DFT results

Task: estimate the r²SCAN result for BaCa<sub>2</sub>O<sub>3</sub> (P-3m1).
Answer: shear modulus 58 GPa and Young's modulus 146 GPa

Task: estimate the r²SCAN result for YZrONS (P-3m1).
Answer: shear modulus 76 GPa and Young's modulus 194 GPa

Task: estimate the r2SCAN+rVV10 result for GeS (R-3m).
Answer: shear modulus 23 GPa and Young's modulus 57 GPa

Task: estimate the r²SCAN result for Ga<sub>2</sub>OF<sub>4</sub> (P-3c1).
Answer: shear modulus 59 GPa and Young's modulus 145 GPa

Task: estimate the r²SCAN result for LiAg<sub>4</sub> (I4/m).
Answer: shear modulus 27 GPa and Young's modulus 72 GPa

Q: What does r²SCAN give for LiSc<sub>5</sub>Zr<sub>3</sub>N<sub>9</sub> (Cm)?
A: The shear modulus is 159 GPa and the Young's modulus is 381 GPa.

Task: estimate the r2SCAN+rVV10 result for In6Ga2SeS7 (R3m).
Answer: shear modulus 17 GPa and Young's modulus 43 GPa

Task: estimate the GGA-PBEsol result for TaCrB<sub>2</sub> (Amm2).
Answer: shear modulus 200 GPa and Young's modulus 491 GPa

Task: estimate the r2SCAN+rVV10 result for VMoTe<sub>2</sub>Cl<sub>6</sub>O<sub>3</sub>F<sub>7</sub> (Pm).
Answer: shear modulus 11 GPa and Young's modulus 29 GPa

Task: estimate the r²SCAN result for beta-AgI.
Answer: shear modulus 5 GPa and Young's modulus 14 GPa
In experiments on AgI (P63mc), the shear modulus is 4.39 GPa (wurtzite, 298 K, Hill average of measured single-crystal constants, ultrasonic pulse) and the Young's modulus is 12 GPa (β).

Q: What does r²SCAN give for Mg<sub>4</sub>RhPt (I422)?
A: The shear modulus is 36 GPa and the Young's modulus is 93 GPa.

Task: estimate the r²SCAN result for Nb<sub>3</sub>Re<sub>4</sub>Al<sub>2</sub> (I4/mmm).
Answer: shear modulus 126 GPa and Young's modulus 323 GPa

Task: estimate the r2SCAN+rVV10 result for YTiSi (P4/nmm).
Answer: shear modulus 61 GPa and Young's modulus 151 GPa

Q: What does r2SCAN+rVV10 give for Sn7Te2Cl10 (P1)?
A: The shear modulus is 9 GPa and the Young's modulus is 23 GPa.

Q: What does r²SCAN give for CaIrSi<sub>3</sub> (I4mm)?
A: The shear modulus is 47 GPa and the Young's modulus is 125 GPa.

Task: estimate the r²SCAN result for Ba<sub>3</sub>Al<sub>2</sub>TiO<sub>4</sub>(BO<sub>3</sub>)<sub>2</sub>F<sub>2</sub> (Amm2).
Answer: shear modulus 57 GPa and Young's modulus 150 GPa